Calculated properties

Within r2SCAN meta-GGA, hexagonal antiperovskite Ba$_{3}$BiN (temperature: 600, carriers: holes, doping: 19) is found to have an AMSET-calculated p-type mobility at 600 K along the axis with the second-highest mobility of 31 cm²/(V s), a ratio of POP to total scattering rate for holes in the pristine crystal at T = 600 K of 99 %, an inverse hole lifetime due to polar phonons in the impurity-free crystal at 600 K of 181.9 per ps, an AMSET-calculated mobility at 600 K for a hole concentration of 10¹⁹ cm⁻³ of 25 cm²/(V s), an AMSET electrical conductivity at 600 K for a hole concentration of 10¹⁹ cm⁻³ of 41 S/cm and a maximum p-type power factor along the best axis at 600 K from AMSET of 5.5 μW/(cm K²).